SevenNet-0 (machine-learned potential) predicts that Cr4BC (P4/nbm) (1 + 1 superlattice) has a Hill shear modulus of 105.9 GPa, a Young's modulus E in the Hill approximation of 285.5 GPa, a ν<sub>VRH</sub> of 0.348, a longitudinal wave velocity of the polycrystalline aggregate of 8.043 km/s, a transverse acoustic velocity v<sub>T</sub> in polycrystalline form of 3.879 km/s and a Debye temperature from elastic constants of 622.3 K. PET-MAD-S 1.6 (machine-learned potential) gives BiSnCu<sub>2</sub> (P-6m2, no. 187) a Hill shear modulus of 32.48 GPa, a Young's modulus E in the Hill approximation of 85.92 GPa, an elastic modulus C<sub>11</sub> of 122.2 GPa, an elastic modulus C<sub>12</sub> of 68.32 GPa, an elastic modulus C<sub>13</sub> of 53.98 GPa and an elastic modulus C<sub>33</sub> of 129.2 GPa. PET-MAD-S 1.6 (machine-learned potential) predicts that 3C-AlN has a Hill shear modulus of 132.3 GPa, a Young's modulus E in the Hill approximation of 322.6 GPa, an elastic modulus C<sub>11</sub> of 292.0 GPa, an elastic modulus C<sub>12</sub> of 141.5 GPa, an elastic modulus C<sub>44</sub> of 192.9 GPa and a ν<sub>VRH</sub> of 0.220. Measurements on AlN (P63mc) find a shear modulus of 131 GPa, a Young's modulus of 320 GPa (ceramic, 170 W/m/K grade substrate) and a Poisson's ratio of 0.26. MACE-MPA-0 (machine-learned potential) gives Ag<sub>4</sub>Au<sub>2</sub>PtNi (Pc, no. 7) (superlattice with a 2 + 2 repeat) a Hill shear modulus of 32.39 GPa, a Young's modulus E in the Hill approximation of 88.72 GPa, a ν<sub>VRH</sub> of 0.369, a longitudinal wave velocity of the polycrystalline aggregate of 3.426 km/s, a transverse acoustic velocity v<sub>T</sub> in polycrystalline form of 1.559 km/s and a Debye temperature from elastic constants of 204.3 K. MACE-MPA-0 (machine-learned potential) predicts that NiCuO<sub>2</sub> (Pmmm, no. 47) (superlattice with a 1 + 1 repeat) (remark: doubtful: it relaxed to a cell whose proportions differ from the given one's by over 8%) has a Hill shear modulus of 40.38 GPa, a Young's modulus E in the Hill approximation of 109.5 GPa, a ν<sub>VRH</sub> of 0.356, a longitudinal wave velocity of the polycrystalline aggregate of 5.542 km/s, a transverse acoustic velocity v<sub>T</sub> in polycrystalline form of 2.622 km/s and a Debye temperature from elastic constants of 396.1 K. MACE-MPA-0 (machine-learned potential) predicts that BiPbSnSbO<sub>4</sub>Cl<sub>2</sub> (Amm2, no. 38) (superlattice with a 1 + 1 repeat) has a Hill shear modulus of 15.33 GPa, a Young's modulus E in the Hill approximation of 40.26 GPa, a highest Γ-point phonon frequency of the simulation cell of 525.6 cm-1, a ν<sub>VRH</sub> of 0.313, a longitudinal wave velocity of the polycrystalline aggregate of 2.921 km/s and a transverse acoustic velocity v<sub>T</sub> in polycrystalline form of 1.524 km/s. PET-OMat-S (machine-learned potential) predicts that InZr<sub>6</sub>Hf (P-6m2, no. 187) has a Hill shear modulus of 32.67 GPa, a Young's modulus E in the Hill approximation of 87.66 GPa, an elastic modulus C<sub>11</sub> of 133.9 GPa, an elastic modulus C<sub>12</sub> of 77.05 GPa, an elastic modulus C<sub>13</sub> of 61.14 GPa and an elastic modulus C<sub>33</sub> of 163.4 GPa. MACE-MPA-0 (machine-learned potential) predicts that Y<sub>6</sub>AsPTe<sub>4</sub> (P2<sub>1</sub>/m, no. 11) (superlattice with a 2 + 2 repeat) has a Hill shear modulus of 34.85 GPa, a Young's modulus E in the Hill approximation of 88.62 GPa, a ν<sub>VRH</sub> of 0.271, a longitudinal wave velocity of the polycrystalline aggregate of 4.369 km/s, a transverse acoustic velocity v<sub>T</sub> in polycrystalline form of 2.447 km/s and a Debye temperature from elastic constants of 269.2 K. PET-OMAD-S (machine-learned potential) predicts that ZnPd<sub>2</sub>Ag<sub>2</sub>Sr<sub>2</sub>Ge<sub>3</sub> (P2, no. 3) (superlattice with a 2 + 2 repeat) has a Hill shear modulus of 25.25 GPa, a Young's modulus E in the Hill approximation of 68.19 GPa, a ν<sub>VRH</sub> of 0.350, a longitudinal wave velocity of the polycrystalline aggregate of 3.868 km/s, a transverse acoustic velocity v<sub>T</sub> in polycrystalline form of 1.857 km/s and a Debye temperature from elastic constants of 228.5 K. PET-OMat-S (machine-learned potential) predicts that Cr<sub>4</sub>AsP (P4/nmm, no. 129) (superlattice with a 2 + 2 repeat) (remark: not the ground state) has a Hill shear modulus of 61.93 GPa, a Young's modulus E in the Hill approximation of 161.3 GPa, a ν<sub>VRH</sub> of 0.302, a longitudinal wave velocity of the polycrystalline aggregate of 6.070 km/s, a transverse acoustic velocity v<sub>T</sub> in polycrystalline form of 3.233 km/s and a Debye temperature from elastic constants of 439.4 K. DFT (PBEsol) gives IrGeP (Pmn2<sub>1</sub>, no. 31) a Hill shear modulus of 116.1 GPa, a Young's modulus E in the Hill approximation of 288.6 GPa, a ν<sub>VRH</sub> of 0.243, a longitudinal wave velocity of the polycrystalline aggregate of 5.729 km/s, a transverse acoustic velocity v<sub>T</sub> in polycrystalline form of 3.337 km/s and a Debye temperature from elastic constants of 440.1 K. PET-OMat-S (machine-learned potential) gives CrWB8 (Pmn21) (2 + 2 superlattice) a Hill shear modulus of 215.3 GPa, a Young's modulus E in the Hill approximation of 506.0 GPa, a ν<sub>VRH</sub> of 0.175, a longitudinal wave velocity of the polycrystalline aggregate of 9.059 km/s, a transverse acoustic velocity v<sub>T</sub> in polycrystalline form of 5.687 km/s and a Debye temperature from elastic constants of 930.6 K. PET-OMat-S (machine-learned potential) gives Ag<sub>2</sub>Mg<sub>3</sub>Ba (P6/mmm, no. 191) a Hill shear modulus of 16.01 GPa, a Young's modulus E in the Hill approximation of 41.84 GPa, an elastic modulus C<sub>11</sub> of 51.89 GPa, an elastic modulus C<sub>12</sub> of 24.73 GPa, an elastic modulus C<sub>13</sub> of 27.16 GPa and an elastic modulus C<sub>33</sub> of 66.03 GPa. PET-OMat-S (machine-learned potential) predicts that rock-salt ScN has a Hill shear modulus of 152.5 GPa, a Young's modulus E in the Hill approximation of 363.3 GPa, an elastic modulus C<sub>11</sub> of 379.3 GPa, an elastic modulus C<sub>12</sub> of 104.4 GPa, an elastic modulus C<sub>44</sub> of 163.5 GPa and a ν<sub>VRH</sub> of 0.191. SevenNet-l3i5 (machine-learned potential) predicts that Ni<sub>2</sub>ZrSiGe (P4/mmm, no. 123) (superlattice with a 2 + 2 repeat) has a Hill shear modulus of 42.45 GPa, a Young's modulus E in the Hill approximation of 116.8 GPa, a ν<sub>VRH</sub> of 0.376, a longitudinal wave velocity of the polycrystalline aggregate of 5.485 km/s, a transverse acoustic velocity v<sub>T</sub> in polycrystalline form of 2.448 km/s and a Debye temperature from elastic constants of 337.2 K. PET-OMat-S (machine-learned potential) predicts that SnCr<sub>10</sub>Ge (Cmmm, no. 65) (superlattice with a 1 + 1 repeat) has a Hill shear modulus of 91.26 GPa, a Young's modulus E in the Hill approximation of 236.3 GPa, a ν<sub>VRH</sub> of 0.295, a longitudinal wave velocity of the polycrystalline aggregate of 6.290 km/s, a transverse acoustic velocity v<sub>T</sub> in polycrystalline form of 3.393 km/s and a Debye temperature from elastic constants of 487.0 K. PET-MAD-S 1.6 (machine-learned potential) gives RhIrGe<sub>2</sub> (P2<sub>1</sub>/c, no. 14) (superlattice with a 2 + 2 repeat) a Hill shear modulus of 72.13 GPa, a Young's modulus E in the Hill approximation of 186.8 GPa, a ν<sub>VRH</sub> of 0.295, a longitudinal wave velocity of the polycrystalline aggregate of 4.589 km/s, a transverse acoustic velocity v<sub>T</sub> in polycrystalline form of 2.474 km/s and a Debye temperature from elastic constants of 329.7 K. PET-OMAD-S (machine-learned potential) gives AlLaTe<sub>2</sub> (Pm, no. 6) a Hill shear modulus of 25.93 GPa, a Young's modulus E in the Hill approximation of 65.89 GPa, a ν<sub>VRH</sub> of 0.271, a longitudinal wave velocity of the polycrystalline aggregate of 3.660 km/s, a transverse acoustic velocity v<sub>T</sub> in polycrystalline form of 2.053 km/s and a Debye temperature from elastic constants of 222.9 K. PET-OMat-S (machine-learned potential) predicts that TiZrNi<sub>2</sub> (C2/m, no. 12) (superlattice with a 2 + 2 repeat) has a Hill shear modulus of 36.52 GPa, a Young's modulus E in the Hill approximation of 100.8 GPa, a ν<sub>VRH</sub> of 0.381, a longitudinal wave velocity of the polycrystalline aggregate of 5.216 km/s, a transverse acoustic velocity v<sub>T</sub> in polycrystalline form of 2.290 km/s and a Debye temperature from elastic constants of 310.1 K. PET-OMat-S+D3(BJ) (machine-learned potential) predicts that ZrCeSr<sub>2</sub>N<sub>4</sub> (P2/m, no. 10) (superlattice with a 1 + 1 repeat) has a Hill shear modulus of 82.08 GPa, a Young's modulus E in the Hill approximation of 205.6 GPa, a ν<sub>VRH</sub> of 0.252, a longitudinal wave velocity of the polycrystalline aggregate of 6.345 km/s, a transverse acoustic velocity v<sub>T</sub> in polycrystalline form of 3.652 km/s and a Debye temperature from elastic constants of 483.2 K. PET-OMat-S (machine-learned potential) predicts that monoclinic Mg₃Cd₃SeSTe₄ (Cm) ((1+1) SL) has a Hill shear modulus of 14.16 GPa, a Young's modulus E in the Hill approximation of 37.85 GPa, a highest Γ-point phonon frequency of the simulation cell of 294.4 cm-1, a ν<sub>VRH</sub> of 0.337, a longitudinal wave velocity of the polycrystalline aggregate of 3.592 km/s and a transverse acoustic velocity v<sub>T</sub> in polycrystalline form of 1.782 km/s. EAM (force field) gives Co4NiPt (P21/m) (4 + 4 superlattice) a Hill shear modulus of 58.56 GPa, a Young's modulus E in the Hill approximation of 158.9 GPa, a ν<sub>VRH</sub> of 0.357, a longitudinal wave velocity of the polycrystalline aggregate of 4.747 km/s, a transverse acoustic velocity v<sub>T</sub> in polycrystalline form of 2.238 km/s and a Debye temperature from elastic constants of 331.4 K. MACE-MPA-0 (machine-learned potential) predicts that WMnO4 (Cmcm) (remark: not the ground state) has a Hill shear modulus of 24.05 GPa, a Young's modulus E in the Hill approximation of 58.85 GPa, a highest Γ-point phonon frequency of the simulation cell of 895.9 cm-1, a ν<sub>VRH</sub> of 0.224, a longitudinal wave velocity of the polycrystalline aggregate of 3.568 km/s and a transverse acoustic velocity v<sub>T</sub> in polycrystalline form of 2.129 km/s. PET-OMat-S (machine-learned potential) gives RhCo4 (C2/m) a Hill shear modulus of 85.32 GPa, a Young's modulus E in the Hill approximation of 216.5 GPa, a highest Γ-point phonon frequency of the simulation cell of 239.3 cm-1, a ν<sub>VRH</sub> of 0.269, a longitudinal wave velocity of the polycrystalline aggregate of 5.286 km/s and a transverse acoustic velocity v<sub>T</sub> in polycrystalline form of 2.974 km/s. DFT (PBEsol) gives AgCuBa<sub>2</sub>Sb<sub>2</sub> (P-3m1, no. 164) (superlattice with a 2 + 2 repeat) a Hill shear modulus of 29.24 GPa, a Young's modulus E in the Hill approximation of 72.84 GPa, a ν<sub>VRH</sub> of 0.245, a longitudinal wave velocity of the polycrystalline aggregate of 3.648 km/s, a transverse acoustic velocity v<sub>T</sub> in polycrystalline form of 2.119 km/s and a Debye temperature from elastic constants of 227.1 K. MACE-MPA-0+D3(BJ) (machine-learned potential) gives CaSrO<sub>2</sub> (P-3m1, no. 164) (superlattice with a 3 + 3 repeat) a Hill shear modulus of 68.58 GPa, a Young's modulus E in the Hill approximation of 167.5 GPa, a ν<sub>VRH</sub> of 0.221, a longitudinal wave velocity of the polycrystalline aggregate of 6.665 km/s, a transverse acoustic velocity v<sub>T</sub> in polycrystalline form of 3.987 km/s and a Debye temperature from elastic constants of 528.4 K. vdW-DF-C09 gives zinc-blende SiGe a Hill shear modulus of 55.85 GPa, a Young's modulus E in the Hill approximation of 135.1 GPa, an elastic modulus C<sub>11</sub> of 131.8 GPa, an elastic modulus C<sub>12</sub> of 50.21 GPa, an elastic modulus C<sub>44</sub> of 68.94 GPa and a ν<sub>VRH</sub> of 0.209. MACE-MPA-0 (machine-learned potential) gives Zr8FeNiCo2 (P422) (1 + 1 superlattice) a Hill shear modulus of 25.17 GPa, a Young's modulus E in the Hill approximation of 70.54 GPa, a ν<sub>VRH</sub> of 0.401, a longitudinal wave velocity of the polycrystalline aggregate of 4.614 km/s, a transverse acoustic velocity v<sub>T</sub> in polycrystalline form of 1.873 km/s and a Debye temperature from elastic constants of 238.5 K. MACE-MPA-0 (machine-learned potential) gives Co<sub>2</sub>Mn<sub>2</sub>SiGe (P-6m2, no. 187) (superlattice with a 1 + 1 repeat) a Hill shear modulus of 70.76 GPa, a Young's modulus E in the Hill approximation of 182.5 GPa, a highest Γ-point phonon frequency of the simulation cell of 356.3 cm-1, a ν<sub>VRH</sub> of 0.290, a longitudinal wave velocity of the polycrystalline aggregate of 5.608 km/s and a transverse acoustic velocity v<sub>T</sub> in polycrystalline form of 3.051 km/s. PET-OMat-S (machine-learned potential) gives Ni<sub>2</sub>CoMo (P4/mmm, no. 123) a Hill shear modulus of 94.01 GPa, a Young's modulus E in the Hill approximation of 248.2 GPa, an elastic modulus C<sub>11</sub> of 326.2 GPa, an elastic modulus C<sub>12</sub> of 197.0 GPa, an elastic modulus C<sub>13</sub> of 178.0 GPa and an elastic modulus C<sub>33</sub> of 314.3 GPa. SevenNet-0+D3(BJ) (machine-learned potential) predicts that Ta<sub>2</sub>LuYS<sub>8</sub> (P2/m, no. 10) (superlattice with a 1 + 1 repeat) has a Hill shear modulus of 19.31 GPa, a Young's modulus E in the Hill approximation of 48.77 GPa and a ν<sub>VRH</sub> of 0.263. MACE-MPA-0 (machine-learned potential) predicts that GaAlCu<sub>2</sub>O<sub>4</sub> (P-3m1, no. 164) (superlattice with a 1 + 1 repeat) has a Hill shear modulus of 64.24 GPa, a Young's modulus E in the Hill approximation of 168.8 GPa, a highest Γ-point phonon frequency of the simulation cell of 723.6 cm-1, a ν<sub>VRH</sub> of 0.314, a longitudinal wave velocity of the polycrystalline aggregate of 6.562 km/s and a transverse acoustic velocity v<sub>T</sub> in polycrystalline form of 3.418 km/s.